Within transition-state theory on optB88-vdW//r2SCAN+rVV10, the reaction RuO4 → RuO3* + O* at a full inhibitor layer of 1-octanethiol (bound by OctSH → C8H17S* + ½ H2; 5.7 per nm²), less one molecule per cell, on Ru(0001) (clean surface) (supercell area 1.57 nm², p_gas = 10 Pa) (remark: not checked against measurements; from a constrained structure, not a true saddle; the reference layer relaxed to a lower form; with estimated vibrations) is found to have a log10 of the reverse rate constant in s⁻¹ (250 °C) of 12.2.
Within transition-state theory on HSE06-D3(BJ)//r2SCAN+rVV10, the reaction [C5H7O2]* + HfCpCl3 → Cl* + [C5H7O2]Hf(C5H5)Cl2* (HfCpCl3 = trichloro(cyclopentadienyl)hafnium) at a full inhibitor layer of acetylacetone (enol) (bound by Hacac + OH* → C5H7O2* + H2O; 3.3 per nm²) on amorphous HfO₂ with 6.7 OH per 100 Å² of surface (supercell area 1.19 nm², p_gas = 10 Pa) (remark: not checked against measurements; from a constrained structure, not a true saddle; in the adsorbed product the ligand only bridges to the surface; one patch of a glass that a learned potential made; the true top may be higher; with estimated vibrations) is found to have a log10 of the reverse rate constant in s⁻¹ (250 °C) of 2.0.
The reaction HfCp(NMe2)3 → C11H22HfN3* + H* (by C-H scission; HfCp(NMe2)3 = (cyclopentadienyl)tris(dimethylamido)hafnium) at a full inhibitor layer of aniline (bound by aniline → C6H6N* + ½ H2; 2.7 per nm²), less one molecule per cell, on W(110) (clean surface) (supercell area 1.48 nm², p_gas = 10 Pa) was studied in transition-state theory on optB88-vdW//r2SCAN+rVV10 (remark: not checked against measurements; an unconfirmed saddle; with estimated vibrations), where its log10 of the reverse rate constant in s⁻¹ (250 °C) equals 3.5 and its log10 of the reaction probability per collision (250 °C) equals -2.8.
Within transition-state theory on optB88-vdW//r2SCAN+rVV10, the reaction O-H* + MoO2Cl2 → O-MoO2Cl* + HCl at a full inhibitor layer of pyridine (bound by pyridine → C5H4N* + H*; 2.0 per nm²), less one molecule per cell, on amorphous MoO3 with 4.1 OH per nm² (a model of molybdenum's native oxide) (1.46 nm² cell, gas at 10 Pa) (remark: not checked against measurements; a lower path may exist; a structure isn't fully relaxed; from a constrained structure, not a true saddle; one patch of a glass that a learned potential made; the constraint may raise the top; with estimated vibrations) is found to have a log10 of the reverse rate constant in s⁻¹ (400 °C) of 4.1.
Within transition-state theory on r2SCAN+rVV10, the reaction BuSH → SBu* + H* (by S-H scission, on the surface's metal atoms; BuSH = butanethiol) on bare cubic TaN(100), distorted (1.54 nm² cell, gas at 10 Pa) (remark: this method missed its lab check on sticking probabilities; a structure isn't fully relaxed; its electronic state is in doubt; the ideal slab's distortion is peculiar to this cell) is found to have a log10 of the reverse rate constant in s⁻¹ (250 °C) of -1.0.
The reaction WCl5 → WCl4* + Cl* at a full inhibitor layer of aniline (bound by aniline → C6H6N* + ½ H2; 4.5 per nm²) on bare (100) face of TiN (supercell area 1.78 nm², p_gas = 10 Pa) was studied in transition-state theory on optB88-vdW//r2SCAN+rVV10 (remark: not checked against measurements; from a constrained structure, not a true saddle; the top may be a constrained point on the way into the layer; with estimated vibrations), where its log10 of the reverse rate constant in s⁻¹ (400 °C) equals 6.3.
Within transition-state theory on rev-vdW-DF2//r2SCAN+rVV10, the reaction MoCl5 → MoCl4* + Cl* at a full inhibitor layer of butanal (bound by butanal → C4H7O* + ½ H2; 6.1 per nm²) on Co(0001) (clean surface) (supercell area 1.47 nm², p_gas = 10 Pa) (remark: not checked against measurements; a product has no bond to the surface, and might desorb; an unconfirmed saddle; the inhibitors move aside, over an unknown barrier; with estimated vibrations) is found to have a log10 of the reverse rate constant in s⁻¹ (400 °C) of -3.6.
Within transition-state theory on r2SCAN+rVV10, the reaction Ru(dmbd)(CO)3 → Ru(dmbd)(CO)2* + CO* (Ru(dmbd)(CO)3 = tricarbonyl(2,3-dimethylbutadiene)ruthenium) on bare (110) face of NiAl (supercell area 0.92 nm², p_gas = 10 Pa) (remark: this method missed its lab check on sticking probabilities; a higher saddle may lie on the way) is found to have a log10 of the reverse rate constant in s⁻¹ (250 °C) of 4.1.
Within transition-state theory on rev-vdW-DF2//r2SCAN+rVV10, the reaction MoCl5 → MoCl4* + Cl* at a full inhibitor layer of (dimethylamino)trimethylsilane (bound by SiMe3(NMe2) + H* → SiC3H9* + C2H7N; 3.9 per nm²), less one molecule per cell, on amorphous Ta₂O₅ with 4.7 OH per 100 Å² of surface (supercell area 1.27 nm², p_gas = 10 Pa) (remark: not checked against measurements; a higher saddle may lie on the way; a product has no bond to the surface, and might desorb; an unconfirmed saddle; one patch of a glass that a learned potential made; the slab has a lower form; with estimated vibrations) is found to have a log10 of the reverse rate constant in s⁻¹ (400 °C) of 3.0.
Within transition-state theory on r2SCAN+rVV10, the reaction O-H* + MoCl5 → O-MoCl4* + HCl at a full inhibitor layer of FC6H4NH2 (bound by FC6H4NH2 + OH* → C6H5NF* + H2O; 3.6 per nm²), less one molecule per cell, on amorphous Al₂O₃ with 7.2 OH per 100 Å² of surface (supercell area 1.11 nm², p_gas = 10 Pa) (remark: not checked against measurements; one patch of a glass that a learned potential made; other bonds change too; the slab has a lower form; with estimated vibrations) is found to have a log10 of the reverse rate constant in s⁻¹ (400 °C) of 11.9.
Within transition-state theory on r2SCAN+rVV10, the reaction O-H* + MoF6 → O-MoF5* + HF on rutile SnO₂(110) bearing 4.7 on-top (terminal) OH and 4.7 bridging OH per square nanometre (supercell area 1.29 nm², p_gas = 10 Pa) (remark: this method missed its lab check on sticking probabilities; a lower path may exist; a proton moves first, over the path's highest saddle; other bonds change too; sensitive to the slab's thickness) is found to have a log10 of the reverse rate constant in s⁻¹ (250 °C) of 10.7 and a log10 of the reaction probability per collision (250 °C) of -0.2.
The reaction O-H* + Hf(NEtMe)4 → O-Hf(NEtMe)3* + HNEtMe (Hf(NEtMe)4 = tetrakis(ethylmethylamido)hafnium) on amorphous InGaZnO₄ with 6.9 OH per 100 Å² of surface (supercell area 2.33 nm², p_gas = 10 Pa) was studied in transition-state theory on rev-vdW-DF2//r2SCAN+rVV10 (remark: this method missed its lab check on sticking probabilities; one patch of a glass that a learned potential made; other bonds change too; the slab has a lower form), where its log10 of the reverse rate constant in s⁻¹ (250 °C) equals 7.9 and its log10 of the reaction probability per collision (250 °C) equals 0.0.
The reaction Ge-H* + RuO4 → Ge-(RuO4·H)* on H-capped germanium (100)-(2×1) surface, one H on each atom of the dimers (supercell area 1.28 nm², p_gas = 10 Pa) was studied in transition-state theory on r2SCAN+rVV10 (remark: this method missed its lab check on sticking probabilities; a lower path may exist; the path was followed in a higher electronic state), where its log10 of the reverse rate constant in s⁻¹ (250 °C) equals -6.7 and its log10 of the reaction probability per collision (250 °C) equals -0.1.
Within transition-state theory on ωB97M-V//r2SCAN+rVV10, the reaction MoH2(C5H5)* + H2 → MoH3(C5H5)* + H* (with that H on an atom that held the fragment) on amorphous Si3N4 with 4.3 NH2 and 4.3 NH per nm², carrying the product of N-H* + MoCp2H2 → N-MoH2(C5H5)* + CpH (1.16 nm² cell, gas at 10 Pa) (remark: not checked against measurements; its edge-sharing tetrahedra may be unusually reactive; one patch of a glass that a learned potential made; the slab has a lower form) is found to have a log10 of the reverse rate constant in s⁻¹ (250 °C) of 6.4.
The reaction [O]* + Mo(cht)(CO)3 → [O]Mo(cht)(CO)2* + CO (Mo(cht)(CO)3 = tricarbonyl(cycloheptatriene)molybdenum) at a full inhibitor layer of acetic acid (bound by AcOH → C2H3O* + O* + ½ H2; 3.9 per nm²) on Mo(110) (clean surface) (supercell area 1.54 nm², p_gas = 10 Pa) was studied in transition-state theory on rev-vdW-DF2//r2SCAN+rVV10 (remark: not checked against measurements; a spectator ligand has slipped on or left its metal; from a constrained structure, not a true saddle; with estimated vibrations), where its log10 of the reverse rate constant in s⁻¹ (250 °C) equals 8.8.
The reaction MoCl5 → MoCl4* + Cl* at a full inhibitor layer of aniline (bound by aniline → C6H6N* + H*; 3.6 per nm²) on clean CoSi₂(111) terminated by a Si-Co-Si trilayer (supercell area 1.10 nm², p_gas = 10 Pa) was studied in transition-state theory on r2SCAN+rVV10 (remark: not checked against measurements; an unconfirmed saddle; with estimated vibrations), where its log10 of the reverse rate constant in s⁻¹ (400 °C) equals 3.5.
The reaction TiBr4 → TiBr3* + Br* at a full inhibitor layer of butanethiol (bound by BuSH → C4H9S* + ½ H2; 6.1 per nm²) on Cu(111) (clean surface) (supercell area 1.48 nm², p_gas = 10 Pa) was studied in transition-state theory on r2SCAN+rVV10 (remark: not checked against measurements; a product has no bond to the surface, and might desorb; an inhibitor lifts off the surface, over an unknown barrier; from a constrained structure, not a true saddle; includes a rearrangement of the surface; the inhibitors move aside, over an unknown barrier; the top may be a constrained point on the way into the layer; with estimated vibrations), where its log10 of the reverse rate constant in s⁻¹ (400 °C) equals -2.9.
Within transition-state theory on r2SCAN+rVV10, the reaction O-H* + MoF6 → O-MoF5* + HF on Si₀.₅Ge₀.₅(100) surface in which each Si–Ge dimer has OH on Si and H on Ge, with the OH alternating between the two sides of the row (supercell area 1.22 nm², p_gas = 10 Pa) (remark: this method missed its lab check on sticking probabilities; one random arrangement of the alloy) is found to have a log10 of the reverse rate constant in s⁻¹ (250 °C) of 5.0 and a log10 of the reaction probability per collision (250 °C) of -0.4.
Within transition-state theory on optB88-vdW//r2SCAN+rVV10, the reaction Ru(tmm)(CO)3 → RuC7H6O3* (in which the surface's O-H bond parts; Ru(tmm)(CO)3 = tricarbonyl(trimethylenemethane)ruthenium) on hydroxylated hexagonal La2O3(0001), with 10.0 OH per nm² (1.20 nm² cell, gas at 10 Pa) (remark: r2SCAN+rVV10 missed its lab check on sticking probabilities; the slab has a lower form; the surface has many forms, and lower ones may exist) is found to have a log10 of the reverse rate constant in s⁻¹ (250 °C) of 4.5.
Within transition-state theory on rev-vdW-DF2//r2SCAN+rVV10, the reaction AlMe2(OiPr) → AlMe(OiPr)* + Me* (AlMe2(OiPr) = isopropoxodimethylaluminium) on disordered RuO2 layer on Ru(0001), with 3.8 OH per nm² (a model of ruthenium's native oxide) (1.57 nm² cell, gas at 10 Pa) (remark: this method missed its lab check on sticking probabilities; a higher saddle may lie on the way; a lower, reacted state exists; a structure isn't fully relaxed; its electronic state is in doubt; one patch of a glass that a learned potential made; the reference surface relaxed to a lower form) is found to have a log10 of the reverse rate constant in s⁻¹ (250 °C) of 7.9.
The reaction C4H9S* → C4H9* + S* at a full inhibitor layer of butanethiol (bound by BuSH → C4H9S* + H*; 4.4 per nm²) on bare NiSi(010) surface, indexed in Pnma with b as the shortest axis (1.13 nm² surface unit cell) was studied in transition-state theory on rev-vdW-DF2//r2SCAN+rVV10 (remark: r2SCAN+rVV10 missed its lab check on layers' densities and losses; a lower path may exist; the products may lie far above their lowest places; the slab has a lower form; with estimated vibrations), where its log10 of the reverse rate constant in s⁻¹ (250 °C) equals 8.8.
The reaction [C4H10O3P]H* + Hf(NMe2)4 → [C4H10O3P]Hf(NMe2)3* + HNMe2 (Hf(NMe2)4 = tetrakis(dimethylamido)hafnium) at a full inhibitor layer of butylphosphonic acid (bound by BuPO3H2 + OH* → PC4H10O3* + H2O; 4.5 per nm²), less one molecule per cell, on hydroxylated monoclinic ZrO2(-111), with 4.5 bridging OH per nm² (1.33 nm² cell, gas at 10 Pa) was studied in transition-state theory on optB88-vdW//r2SCAN+rVV10 (remark: not checked against measurements; a chelated product may be lower; the reference layer relaxed to a lower form; the top may be a constrained point on the way into the layer; with estimated vibrations), where its log10 of the reverse rate constant in s⁻¹ (250 °C) equals 1.8.
The reaction MoOCl(μ-O)* + H2 → MoHCl(OH)(μ-O)* on Si(100)-(2×1), with one H on each dimer atom, carrying the product of Si-H* + MoO2Cl2 → Si-MoO2Cl* + HCl (with one of its O inserted into a bond of the surface) (supercell area 1.18 nm², p_gas = 10 Pa) was studied in transition-state theory on HSE06-D3(BJ)//r2SCAN+rVV10 (remark: not checked against measurements; a barrierless path may exist; a spin crossing wasn't calculated; its electronic state is in doubt; the path runs on past a lower product; the path was followed in a higher electronic state; the precursor's own reaction is doubtful), where its log10 of the reverse rate constant in s⁻¹ (250 °C) equals 1.7.